Calculated properties

ordered Si$_{0.5}$Ge$_{0.25}$Sn$_{0.25}$ in P3m1, No. 156, (11-20) facet, 6.1-Å-thick slab passivated with hydrogen by PBE → electron affinity χ 3.2 eV
Cd$_3$SeTe$_2$ in Imm2, No. 44, (100) facet, thickness t = 9.0 Å by PBEsol → electron affinity χ 4.0 eV
1T-hafnium(IV) selenide in P-3m1, No. 164, 2D sheet, 1L nanosheet by rVV10 → electron affinity χ 5.0 eV
GaAl2As3, (100) film, about 8 Å thick ({110} on the underlying cubic axes), with Sb for the outermost As by revPBE → electron affinity χ 3.9 eV